Computed values

r2SCAN predicts that Ba5B3O9Cl (space group C2221) has a magnetization M of 0.00 Bohr magnetons per atom.
PBE gives Fe4Y (space group I4/mmm) a magnetization M of 0.00 Bohr magnetons per atom.
HSE06 predicts that HfNa2TeO6 (space group P21/c) has a magnetization M of 0.00 Bohr magnetons per atom.
r2SCAN predicts that Ga2BePd (space group Cmcm) has a magnetization M of 0.00 Bohr magnetons per atom.
r2SCAN gives Ga2CoMn4V (space group R3m) a magnetization M of 0.42 Bohr magnetons per atom.
r2SCAN gives ZrLi2S3 (space group C2/m) a magnetization M of 0.00 Bohr magnetons per atom.
r2SCAN gives Ba3Au (space group R-3) a magnetization M of 0.00 Bohr magnetons per atom.
PBE predicts that BaAlGeBi (space group I4/mmm) has a magnetization M of 0.00 Bohr magnetons per atom.